r²SCAN predicts that Na4AlHfSi2O8(PO4) [Cc] has a calculated least direct gap of 5.01 eV.
HSE gives Bi₂TeS₂ [R3m] a calculated least direct gap of 0.96 eV.
HSE predicts that In₂LiS₃Br [R3̄m] has a calculated least direct gap of 2.71 eV and a calculated band gap with spin-orbit coupling of 2.71 eV.
HSE predicts that BeCdSe₂ [I4̄2d] has a calculated least direct gap of 2.81 eV.
HSE gives MgBe2Se3 [Cmc21] a calculated least direct gap of 4.44 eV.
HSE predicts that CsSnS3 [P-1] has a calculated least direct gap of 2.87 eV. Measurements on it find a band gap of 2.44 eV (triclinic).
HSE predicts that NbKS₂ [P6₃/mmc] has a calculated least direct gap of 1.60 eV and a calculated band gap with spin-orbit coupling of 1.29 eV.
HSE gives SnCaSr [Pnma] a calculated least direct gap of 0.67 eV, a calculated band gap with spin-orbit coupling of 0.63 eV, a density of 3.87 g/cm³ and an energy above competing phases of -35 meV/atom.
HSE predicts that Ga₂GeSe [I4̄2d] has a calculated least direct gap of 1.28 eV and a calculated band gap with spin-orbit coupling of 1.18 eV.
HSE gives AlHg₂CuTe₄ [Pmn2₁] a calculated least direct gap of 1.01 eV and a calculated band gap with spin-orbit coupling of 0.77 eV.
HSE gives CaCu2S2 [P-3m1] a calculated least direct gap of 2.42 eV.
HSE06+D3 predicts that Ga₂CdSiAs₄ [I4̄2m] has a calculated least direct gap of 1.42 eV, a calculated band gap with spin-orbit coupling of 1.34 eV, a density of 5.34 g/cm³ and an energy above competing phases of 12 meV/atom.
HSE gives IrScO₃ [Pnma] a calculated least direct gap of 3.25 eV.
HSE gives NbLa₃O₇ [Cmcm] a calculated least direct gap of 4.60 eV, a calculated band gap with spin-orbit coupling of 4.45 eV, a density of 6.30 g/cm³ and an energy above competing phases of 6 meV/atom. Experiment gives NbLa3O7 (phase not stated) a band gap of 3.9 eV (powder).
HSE predicts that Al₂MgSe₄ [R3̄m] has a calculated least direct gap of 2.09 eV.
HSE gives TaHfN₃ [Pnma] a calculated least direct gap of 0.53 eV and a calculated band gap with spin-orbit coupling of 0.55 eV.
HSE predicts that InAg₃F₇ [Cm] has a calculated least direct gap of 0.58 eV.
HSE predicts that ZnNiO2 [R-3m] has a calculated least direct gap of 3.35 eV, a density of 6.87 g/cm³ and an energy above competing phases of 77 meV/atom.
HSE predicts that HgMg₂Te₃ [Cmc2₁] has a calculated least direct gap of 2.19 eV and a calculated band gap with spin-orbit coupling of 1.90 eV.
HSE predicts that In4GeTe4 [I-4] has a calculated least direct gap of 1.30 eV and a calculated band gap with spin-orbit coupling of 1.03 eV.
HSE gives TlRb₃O₃ [P2₁/c] a calculated least direct gap of 2.86 eV and a calculated band gap with spin-orbit coupling of 2.85 eV.
HSE gives Cu₃Y₇Te₁₂ [P1] a calculated least direct gap of 1.83 eV and a calculated band gap with spin-orbit coupling of 0.81 eV.
HSE gives Zr₃Sb₄O₁₂ [Ccc2] a calculated least direct gap of 3.88 eV, a calculated band gap with spin-orbit coupling of 3.83 eV, a density of 5.41 g/cm³ and an energy above competing phases of 118 meV/atom.
r2SCAN+rVV10 gives MgSbF₅ [Cmcm] a calculated least direct gap of 5.66 eV.